First-principles data

Task: estimate the PBEsol+DMFT result for FeNi<sub>5</sub> (110) (P4/mmm) (3.5 Å film).
Answer: maximum long-time d-shell magnetic moment in the paramagnetic phase 2.829 μ_B and maximum instantaneous local moment of a d shell 2.945 μ_B

Q: What does r2SCAN+SOC give for the Au<sub>Ag</sub> defect in AgLa<sub>3</sub>Mg<sub>2</sub> (P4/mmm) (1 in 4)?
A: The substitution energy is -1.25 eV.

Q: What does MACE-MPA-0 (machine-learned potential) give for CrV<sub>5</sub>W<sub>2</sub> (I4/mmm)?
A: The incompressibility is 250 GPa.

Q: What does HSE06 give for the Vac<sub>Al</sub><sup>×</sup> defect (site 6 of 7) in Al<sub>7</sub>As<sub>4</sub>P<sub>3</sub> (P1) (28-atom cell) (remark: doubtful)?
A: The calculated widest gap in the density of states around E<sub>F</sub> is 1.186 eV.